| crystal | space group | case | functional | result |
|---|---|---|---|---|
| orthorhombic Ir$_{3}$Ni | No. 47 | - | TM | density of states within about 0.2 eV of the Fermi level 1.135 states/eV per atom; mean Fermi velocity 3.392 10⁵ m/s |
| trigonal In$_{3}$Rh$_{2}$(0001) | No. 164 | 5.5 Å film | LDA | density of states within about 0.2 eV of the Fermi level 0.490 states/eV per atom |
| monoclinic Hf$_{2}$ScZn$_{9}$(100) | No. 12 | 8.4 Å film | LDA | density of states within about 0.2 eV of the Fermi level 0.623 states/eV per atom |
| Cu2P | Fm-3m | - | PBEsol | density of states within about 0.2 eV of the Fermi level 0.386 states/eV per atom; mean Fermi velocity 7.866 10⁵ m/s; shear modulus (Hill average) 50.44 GPa; Young's modulus (Hill average) 134.8 GPa; elastic constant C11 190.3 GPa; elastic constant C12 110.9 GPa |
| tetragonal vanadium monoxide(001) | No. 129 | 4.5 Å film | HSE06 | density of states within about 0.2 eV of the Fermi level 0.328 states/eV per atom; spin polarisation near the Fermi level 60.28 %; largest spin moment on one atom 2.147 μB |
| trigonal N$_{4}$Ta$_{2}$TiW(11$\bar{2}$0) | No. 156 | 7.2 Å film | HSE06 | density of states within about 0.2 eV of the Fermi level 0.349 states/eV per atom |
| YRu2Ge2 | I4/mmm | (100) surface, 6.3 Å film | r²SCAN | density of states within about 0.2 eV of the Fermi level 0.666 states/eV per atom |
| Sr3NiAu | C2/m | (110) surface, 12.0 Å film | BEEF-vdW | density of states within about 0.2 eV of the Fermi level 0.857 states/eV per atom |
| tetragonal CaGeTa(101) | No. 129 | 7.2 Å film | HSE06 | density of states within about 0.2 eV of the Fermi level 0.347 states/eV per atom |
| tetragonal GeRh$_{2}$Zn | No. 123 | - | HSEsol | density of states within about 0.2 eV of the Fermi level 0.292 states/eV per atom; mean Fermi velocity 5.512 10⁵ m/s |
| Nb3W4Mo4 | C2/m | (100) surface, 14.3 Å film | PBEsol | density of states within about 0.2 eV of the Fermi level 0.607 states/eV per atom |
| tetragonal Cu$_{2}$InPd$_{2}$Sn | No. 107 | - | vdW-DF2 | density of states within about 0.2 eV of the Fermi level 0.425 states/eV per atom |
| tetragonal CaGe$_{6}$Mn$_{4}$(001) | No. 121 | 8.7 Å film | PBEsol | density of states within about 0.2 eV of the Fermi level 0.519 states/eV per atom; spin polarisation near the Fermi level -47.86 %; largest spin moment on one atom 2.174 μB |
| La2Pd6P | R-3m | (0001) surface, 11.3 Å film | rev-vdW-DF2 | density of states within about 0.2 eV of the Fermi level 0.395 states/eV per atom |
| KTl | - | film, in (11$\bar{2}$0) orientation,, about 11 Å thick, with Ga for the outermost Tl | r²SCAN | density of states within about 0.2 eV of the Fermi level 0.510 states/eV per atom |
| Nb5Ru | P4/mmm | - | vdW-DF2 | density of states within about 0.2 eV of the Fermi level 0.764 states/eV per atom |
| cubic AgAlScZn(110) | No. 216 | 6.8 Å film | optPBE-vdW | density of states within about 0.2 eV of the Fermi level 0.662 states/eV per atom |
| Rb2RuCl4Br2 | I4/mmm | (100) surface, 14.2 Å film | PBEsol | density of states within about 0.2 eV of the Fermi level 0.663 states/eV per atom; spin polarisation near the Fermi level -99.90 %; largest spin moment on one atom 1.335 μB |
| AuAgSn2 | P21/m | (001) surface, 7.0 Å film | vdW-DF | density of states within about 0.2 eV of the Fermi level 0.413 states/eV per atom |
| MgMnPtRh | - | film, in (110) orientation,, about 9 Å thick, with Cd for the outermost Mg | PBEsol | density of states within about 0.2 eV of the Fermi level 0.738 states/eV per atom; spin polarisation near the Fermi level 38.51 %; largest spin moment on one atom 3.799 μB |
| monoclinic Co$_{3}$Ni$_{2}$Ru$_{2}$ | No. 8 | - | HSE06 | density of states within about 0.2 eV of the Fermi level 0.376 states/eV per atom; spin polarisation near the Fermi level -27.52 %; largest spin moment on one atom 2.270 μB |
| RbO8 | C2/m | (100) surface, 7.0 Å film | PBEsol | density of states within about 0.2 eV of the Fermi level 0.430 states/eV per atom |
| Y6BiSe5 | C2/m | (010) surface, 18.4 Å film | LDA | density of states within about 0.2 eV of the Fermi level 0.483 states/eV per atom |
| orthorhombic Ir$_{5}$Ti(010) | No. 65 | 11.6 Å film | HISS | density of states within about 0.2 eV of the Fermi level 0.688 states/eV per atom |